* rhombohedral CaGe3Te4 [R3m, No. 160]: r²SCAN+rVV10 volumetric mass density 5.45 g cm⁻³, atomisation energy per atom 3.53 eV/atom